Computed values

Ga7Ni3 [Im-3m, cubic] by GGA-PBE → shear modulus 46 GPa, Young's modulus 119 GPa
La2Co3Te [R-3m] by r²SCAN → density 6.48 g/cm³, cohesive energy 4.60 eV/atom, states at Fermi level 0.56 per eV per atom
W2Ni3B [P63/mmc], no spin by r²SCAN → shear modulus 117 GPa, Young's modulus 311 GPa
Pd2YGe2 [I4/mmm, tetragonal] by r²SCAN → volume 18.2 Å³/atom
Mn5O8 [C2/m, monoclinic] by r²SCAN+U → capacity on filling it with Li 65 mAh/g, mean voltage of filling it with Li 2.75 V
Rh4GaLiO8 [F-43m, cubic] by r²SCAN → mean binding energy of the Li 3.99 eV per atom, swelling with the Li, against the emptied crystal -0.6 %, mean voltage for removing all the Li 3.99 V, energy above rivals with all the Li removed 87 meV per atom, energy above rivals once emptied of Li 87 meV per atom
RbAlSe2 [I-4m2] by r²SCAN+rVV10 → magnetic moment 0.00 μB/atom
PH5Cl4 [Cc] by r²SCAN+D4 → formation energy -0.52 eV/atom
PbSe [P4/nmm, tetragonal] by GGA-PBE → calculated least direct gap 0.84 eV [measured: PbSe (rocksalt, Fm-3m): smallest direct gap = 0.29 eV (300 K)]
MnNiCl6 [R-3, rhombohedral] by r²SCAN+U+rVV10 → shear modulus 29 GPa, Young's modulus 72 GPa
ScHfIr8 [Amm2] by r²SCAN → magnetic moment 0.00 μB/atom
PdNbP [Pnma, orthorhombic] by r²SCAN → density 8.62 g/cm³, energy above competing phases 95 meV/atom, cohesive energy 5.37 eV/atom, states at Fermi level 0.24 per eV per atom
Ta2Lu4O11 [C2/m, monoclinic] by GGA-PBE → density 9.86 g/cm³, energy above competing phases 56 meV/atom, cohesive energy 7.21 eV/atom
ScY2C4S [Immm, orthorhombic] by r²SCAN → volume 15.2 Å³/atom
CsCl-type RhSc by r²SCAN → density 7.42 g/cm³, cohesive energy 5.81 eV/atom, states at Fermi level 0.27 per eV per atom
beta-Dy2B4O9 by HSE06 → density 6.20 g/cm³, energy above competing phases 30 meV/atom